Computed values

HSE12 predicts that an atomically thin sheet of PbAt2 (two layers, parallel, At over a deeper At) has a theoretical E_g (direct) of 2.764 eV.
HSE06 predicts that an atomically thin sheet of TlCaSCl (two layers, parallel, Tl over S) has a theoretical E_g (direct) of 1.812 eV.
rev-vdW-DF2 gives an atomically thin sheet of Po2Bi2S (two layers, parallel, Po over Bi) a theoretical E_g (direct) of 0.541 eV.
r²SCAN+rVV10 predicts that an atomically thin sheet of HgSnSe2 (two layers, parallel, Se over Se) (remark: doubtful: the gap is so narrow that the bands may be crossed or inverted) has a theoretical E_g (direct) of 0.163 eV.
HISS gives an atomically thin sheet of NiO2 a theoretical E_g (direct) of 3.891 eV.
HSE06+D3 predicts that an atomically thin sheet of GaSe (two layers, turned 180°, Se over a deeper Se) has a theoretical E_g (direct) of 2.341 eV and an interlayer binding energy of the bilayer of 0.190 J/m2.
HSEsol predicts that a sheet of Ga2TeSe (two layers, parallel, Se over a hollow) has a theoretical E_g (direct) of 1.682 eV.
HSE06+D3 gives an atomically thin sheet of Te2As2S (two layers, parallel, Te over Te) a theoretical E_g (direct) of 1.322 eV and an interlayer binding energy of the bilayer of 0.179 J/m2.